Simulation summary

Within r2SCAN, substitutional Zn on the Pd site in Cu4PdEr in F-43m, cubic (1 of 4 replaced) (remark: doubtful: the cells may be in different spin or electronic states, so their differences needn't come from the stated change) is found to have an electronic density of states near the Fermi level (within about 0.4 eV) of 0.593 states/eV per atom, a degree of spin polarisation around EF of -23.09 %, a total magnetic moment per cell of 12.37 μ_B and a largest on-site spin moment of 2.988 μ_B. Zn3Mg2S4Te in R3m, rhombohedral was studied in r2SCAN+rVV10, where its average electron effective mass equals 0.20 m_0. Within MS-PBEl, a neutral Hf-on-Y antisite in YHfCo4 in F-43m (24-atom cell, from the pure elements) (remark: doubtful: it includes the strain energy of another functional's geometry) is found to have an energy of formation of -0.9 eV. Au4HfMg3 (110) in P4/mmm, tetragonal (film 6.9 angstroms in thickness) was studied in r2SCAN, where its electronic density of states near the Fermi level (within about 0.2 eV) equals 0.521 states/eV per atom.